[r2SCAN] diamond cubic silicon (#227), Hᵢ-Au_Si pair, charge -1, C1 but nearly Cs symmetry, local vibrational mode: the only one, mainly a stretch of Au-H: harm. freq. = 1923 cm^-1, vibrational wavenumber in the harmonic approximation using a cell with 64 sites and a single k point = 1929 cm^-1, harmonic vibrational frequency of the deuterated defect (H → D) = 1363 cm^-1
[PBEsol] amorphous SiO₂ with a surface OH density of 4.1 nm⁻², band of the O-H stretch of weakly hydrogen-bonded OH bonded to Si (one mode per cell) at the reacting site after the step O-H* + Si2Cl6 → O-Si(SiCl3)Cl2* + HCl (SiCl3 = trichlorosilyl), 1.5 nm² cell (remark: such values missed their lab check in r2SCAN+rVV10; one small patch, and a learned potential made the glass; the product may have lower forms): harm. freq. = 3517 cm^-1